compound, space group, case, method, remark, result
bulk crystalline NiCl₂, R-3m, etch reaction NiCl2(s) + 2 H2(g) → NiH2(g) + 2 HCl(g), rev-vdW-DF2//r2SCAN+rVV10, only r2SCAN+rVV10 has a lab check's verdict; another spin state is close in energy, "overall reaction energy, normalised to the number of atoms removed 5.07 eV"
"In-Ga-Zn oxide (amorphous, 1:3:6 metal atomic ratio)", -, "O atom (neighbours Ga at 1.82 Å (which has 4 O), Ga at 1.87 Å (4 O), Zn at 2.01 Å (4 O); 2.41 Å from the defect) at interstitial H (charge -1; as H on metal; nearest metals Ga at 1.7 Å, Zn at 1.8 Å, Ga at 2.2 Å, Ga at 2.6 Å and In at 3.5 Å)", LAK on r2SCAN geometries, such values missed their lab check; a learned potential made the glass; usually not the lowest form at this charge, C_Q(¹⁷O) 4.76 MHz; asymmetry parameter η of the electric field gradient tensor 0.19
amorphous Si₃N₄ surface with 4.3 NH₂ nm⁻² and 4.3 NH nm⁻², -, "reaction N-H* + Ru(tmm)(CO)3 → N-Ru(CO)3(tmm·H)* (Ru(tmm)(CO)3 = tricarbonyl(trimethylenemethane)ruthenium) at a full inhibitor layer of methanesulfonic acid (bound by MeSO3H + NH2* → CH3SO3* + NH3; 3.4 per nm²), slab cell with a surface area of 1.16 nm²", rev-vdW-DF2//r2SCAN+rVV10, "not checked against measurements; a higher saddle may lie on the way; from a constrained structure, not a true saddle; its edge-sharing tetrahedra may be unusually reactive; one patch of a glass that a learned potential made; the slab has a lower form; the true top may be higher", "transition-state energy relative to the separated reactants 2.49 eV; activation barrier relative to the adsorbed state 3.03 eV; ΔETS, inhibited minus uninhibited surface, each at its best site 2.10 eV"
the gas-phase dissociative ionization e⁻ + InEt2 → InEt + C2H5⁺ + 2 e⁻, -, -, B2GP-PLYP-D3(BJ)//ωB97X-D3(BJ), not checked against measurements, thermochemical threshold Eth(0 K) 8.93 eV
wurtzite GaN with In on 4.17% of the cation sites, -, "stress-free, one quasi-random Ga46In2N48 cell", GGA-PBEsol, not checked against measurements, ε⊥(0) relative to c at fixed strain 10.27; static dielectric tensor component ε33 at fixed strain 11.37
isolated neutral Ar–Mo diatomic system, -, "lowest potential curve found, separated-atom asymptote set to zero", scalar-relativistic PBE0, not checked against measurements, V(r = 3.25 Å) 0.081 eV; V(r = 3.5 Å) 0.040 eV
cyclo[C(O)CH₂CHCHCHCHCHCH](ads) + O(ads) → cyclo[C(O)CHCHCHCHCHCHCH](ads) + OH(ads) on Cu(111), -, -, RPBE//rev-vdW-DF2, -, activation energy relative to the separately adsorbed reactants 0.61 eV
AlN (aluminum nitride), P6₃mc, "silicon on the nitrogen site at the (101̄0) inversion domain boundary (IDB*), charge state -1", r2SCAN meta-GGA, not checked against measurements, "ΔE_seg (site adjacent to the fault plane, nearest position, negative = segregation favored) 0.028 eV; E_seg at the most stable site near the fault, negative for binding -0.014 eV"
"In-Ga-Zn oxide (amorphous, 2:1:3 metal atomic ratio)", -, "Zn atom (bonded to 5 O; 2.63 Å from the defect) at interstitial H (charge -1; as H on metal; nearest metals Ga at 1.6 Å, Ga at 2.0 Å, Zn at 2.6 Å, Zn at 3.1 Å and In at 3.3 Å)", r2SCAN meta-GGA, such values missed their lab check; a learned potential made the glass; usually not the lowest form at this charge, C_Q (e²qQ/h) of ⁶⁷Zn -22.8 MHz; asymmetry parameter η of the electric field gradient tensor 0.29
an O vacancy near the interface of amorphous Al2O3 on amorphous InGaZnO4, -, "6.4 Å into the amorphous InGaZnO4 from interface 1, total charge 0, reaction: the O vacancy + H2 → 2 H on its cations", RPBE, "one path at one site in one model; an end point may not be fully relaxed; more than one step, with one saddle converged; not checked against measurements", forward reaction barrier 1.50 eV
"fluorinated wz-ZnO(101̄0), 11.9 F nm⁻²", -, "ligand transfer F* + Al(CH3)3 → CH3* + AlF(CH3)2, which hands CH3 to a top Zn atom (originally bonded to 4 F and 1 O), A = 1.34 nm² per surface cell", r2SCAN+rVV10, "the saddle may be that of another motion; the surface is metastable, as it has a lower form", Bader atomic charge of the reacting zinc atom in the transition-state structure 1.18 e; Bader atomic charge of the reacting fluorine atom in the transition-state structure -0.87 e; Bader atomic charge of the reacting aluminum atom in the transition-state structure 2.43 e; Bader atomic charge of the reacting carbon atom in the transition-state structure -0.57 e
amorphous MoO3 with 4.1 OH per nm² (a model of molybdenum's native oxide), -, "MoCl5 adsorbed on a full inhibitor layer of ethanol (bound by EtOH + OH* → C2H5O* + H2O; 3.4 per nm²), less one molecule per cell,, 1.46 nm² cell, gas at 10 Pa", transition-state theory on r2SCAN+rVV10, not checked against measurements; one patch of a glass that a learned potential made; with estimated vibrations, "log10 θeq of the intact molecule at 400 °C, neglecting reactions -2.8"
"the aqueous conversion of [Y(OH)(H2O)7]²⁺ (dodecahedral, singlet) to [Y(OH)(H2O)6]²⁺ (pentagonal bipyramidal, singlet)", -, balanced by liquid water, r2SCAN-D4/SMD//B3LYP-D4 with no outer waters, not checked against measurements, standard Gibbs energy change at 25 °C 7.3 kJ mol⁻¹
4H-silicon carbide, -, "F_C, at a cubic (k) C lattice site, total spin moment 1 μB in the +2 charge state and 0 μB in the +1 charge state", HISS, one charge is never the lowest (negative U); such values missed their lab check, "photon energy of vertical emission on electron capture at charge +2, if radiative 1.53 eV; optical ionization energy (vertical) for electron detrapping from charge +1 3.51 eV; vertical emission energy for radiative hole capture at charge state +1 0.17 eV; vertical valence-band-to-defect transition energy, initial charge +2 2.16 eV"
a-InZnO (In:Zn = 1:1), -, "O atom (bonded to 2 In and 2 Zn; 3.82 Å from the defect) at interstitial H (charge +1; as a hydroxyl; nearest metals Zn at 2.5 Å, Zn at 2.6 Å, Zn at 2.6 Å, Zn at 2.7 Å and Zn at 2.7 Å)", r2SCAN meta-GGA, such values missed their lab check; a learned potential made the glass; the structure isn't a minimum in HSE06; includes a lasting rearrangement of the glass, C_Q(¹⁷O) -1.95 MHz; asymmetry parameter η of the electric field gradient tensor 0.81
Ge(110) surface with its remaining dangling bonds terminated by H, -, "reaction SiH2I2(g) → SiH2I* + I* (dissociative adsorption) at two bonded surface atoms (bare Ge and bare Ge), lateral cell area of 1.36 nm²", transition-state theory on rev-vdW-DF2//r2SCAN+rVV10, r2SCAN+rVV10 missed its lab check on barriers, "decadic logarithm of the rate per available site in 1/s, from the gas phase over the barrier, at 1 Torr and 300 °C 1.5; decadic logarithm of the rate per available site in 1/s, from the gas phase over the barrier, at 1 Torr and 400 °C 1.3; decadic logarithm of the rate per available site in 1/s, from the gas phase over the barrier, at 1 Torr and 500 °C 1.2; log10 of the surface reaction rate constant in s⁻¹, starting from the adsorbed state, at 300 °C 10.0; log10 of the surface reaction rate constant in s⁻¹, starting from the adsorbed state, at 400 °C 10.3; log10 of the surface reaction rate constant in s⁻¹, starting from the adsorbed state, at 500 °C 10.5"
Al-decorated Σ9 (114)[11̄0] symmetric tilt grain boundary in bcc Mo, -, "substitutional at Mo site, 1.19 solute atoms/nm²", PBEsol + Landauer transport, the same calculation in r2SCAN missed its lab check on pure metals' clean boundaries; may not be converged, "additional specific resistance due to the solute -0.013 fΩ m²; ASR (area-specific resistance) 0.826 fΩ m²; ⟨R⟩, average electron reflection probability 51.2 %; Landauer conductance per unit cross-sectional area 0.6199 ×10¹⁵ S/m²"
gaseous trifluoroacetic acid (CF3COOH), -, "C atom (bonded to 2 O and C), isolated gas-phase molecule", r2SCAN+rVV10, -, smallest bonded C–O distance 1.19 Å; max. C-O bond distance 1.34 Å; carbon–carbon bond length 1.54 Å
the reaction Ru(acac)* + H* → Ru* + Hacac* on Ru/Si-terminated CsCl-type RuSi(110), -, "Hacac: acetylacetone (enol), acac: acetylacetonate", r2SCAN+rVV10//rev-vdW-DF2, "the same calculation in rev-vdW-DF2 missed its lab check; only an estimate, as no saddle converged", activation energy relative to the separately adsorbed reactants 1.54 eV
Pca2₁ Hf₀.₅Zr₀.₅O₂, -, "(111) film, biaxial strain ε = -3%, one Hf₁₆Zr₁₆O₆₄ quasirandom cell, lowest-lying unconstrained +P to −P path found, 32 f.u.", HSE06 on r2SCAN+rVV10 geometries, -, computed band gap (at the transition state) 5.80 eV
gaseous RuF(CO)2, -, name: dicarbonylfluororuthenium, ωB97M-V without VV10//ωB97X-D3(BJ), not checked against measurements, mean static electronic polarizability ⟨α⟩ 9.25 Å^3
a-Al₂O₃ (7.2 OH/nm²), -, "reaction O-[C3H9Si]* + AlMe3 → O-AlMe2* + [C3H9Si]Me (AlMe3 = trimethylaluminium) at a full inhibitor layer of (dimethylamino)trimethylsilane (bound by SiMe3(NMe2) + H* → SiC3H9* + C2H7N; 2.7 per nm²), less one molecule per cell,, cell footprint 1.11 nm², gas pressure set to 10 Pa", transition-state theory on optB88-vdW//r2SCAN+rVV10, "not checked against measurements; from a constrained structure, not a true saddle; one patch of a glass that a learned potential made; the slab has a lower form; with estimated vibrations", "log10 of the site-normalised net rate (s⁻¹) at 150 °C, parallel reactions not considered -12.2; log10 of the site-normalised net rate (s⁻¹) at 250 °C, parallel reactions not considered -7.4; log10 of the site-normalised net rate (s⁻¹) at 350 °C, parallel reactions not considered -4.3"
gaseous PH2(OH), -, name: hydroxyphosphine, ωB97M-V without VV10//ωB97X-D3(BJ), -, magnitude of the dipole moment 0.78 D
Nb, Im-3m, Fe on Nb's site, PBEsol + defect scattering theory, it's magnetic in only some functionals, "residual resistivity increase per at.% of defects, dilute limit 1.73 μΩ cm per at.%"
α-cristobalite SiO2(101) with 4.9 Si-H per nm², -, "recoil ejection of H from the surface, outermost H atom with 1 H-Si bond to the surface, recoil along the outward surface normal, 1.63 nm² cell, 0 K", HSE06 on r2SCAN geometries, not checked against measurements, "E_removal (neutral H to infinite separation, unrelaxed) 4.26 eV"
gaseous Be(OH)⁻, -, anion of: hydroxoberyllium, ωB97M-V//ωB97X-D3(BJ), -, spin multiplicity of the lowest electronic state 1
"the aqueous conversion of [LaF2(H2O)6]⁺ (dodecahedral, singlet) to [LaF2(H2O)5]⁺ (capped trigonal prismatic, singlet)", -, balanced by liquid water, r2SCAN-D4/SMD//B3LYP-D4 with no outer waters, not checked against measurements, standard Gibbs energy change at 25 °C 2.0 kJ mol⁻¹
aqueous equilibrium C4H15N3²⁺ ⇌ C4H14N3⁺ + H⁺, -, "ligand, in any protonation state: diethylenetriamine", PBE0-D3(BJ)/SMD//B3LYP-D4 with no outer waters and a literature proton hydration energy, the same calculation in ωB97M-V/SMD missed its lab check; the method's mean absolute error on like measurements is 3.8 log units, acid ionization constant (pK_a) at 25 °C 8.5
"InGaZnO₄ (amorphous, low density, 4.75 g/cm³)", -, "In atom (bonded to 5 O; 3.41 Å from the defect) at interstitial H (charge +1; as a hydroxyl; nearest metals Ga at 2.5 Å, In at 2.8 Å, In at 2.9 Å, In at 3.0 Å and In at 3.0 Å)", HSE06 on r2SCAN geometries, "such values missed their lab check, which had only other elements; a learned potential made the glass; includes a lasting rearrangement of the glass", C_Q (e²qQ/h) of ¹¹⁵In -189 MHz
clean p(2×2) Si(100) with tilted (buckled) surface dimers and adsorbed SiH₃Cl, -, "coverage 0.85 per nm², reacted: split into SiH3 (on Si) and Cl (on Si), 1 Si-Cl bond opened", RPBE-D3//r2SCAN+rVV10, the same calculation in r2SCAN+rVV10 missed its lab check; other products may be lower, "adsorption energy with surface reaction, referenced to the gas-phase molecule (exothermic negative) -2.04 eV"
intermediate of the gas-phase ligand exchange Ti(N(CH3)2)3Cp + BH3 → TiH(N(CH3)2)2Cp + BH2N(CH3)2, -, "singlet, with both the reactant and the product bonds", ωB97X-D3(BJ), -, "ΔS(298 K, 1 bar) relative to separated reactants -199.4 J/(mol K); Ti–B bond length (additional bond between the reactants) 2.55 Å; order of the additional titanium-boron bond between the two reacting species from Mayer analysis 0.20; sum of Hirshfeld charges on the atoms of the first reactant 0.28 e"
reaction Ir(CH2CHCH2)(CO)3(g) + 2 Al(CH3)2Cl(g) → IrAl(s) + Al(CH3)Cl2(g) + CH3CHCH2(g) + 3/2 C2H2(g) + 3 CO(g) + 5/2 H2(g), -, -, ωB97M(2) with measured sublimation enthalpies and rev-vdW-DF2's formation energy of the solid, the same calculation in ωB97M-V missed its lab check, ΔHr at 298 K 4.11 eV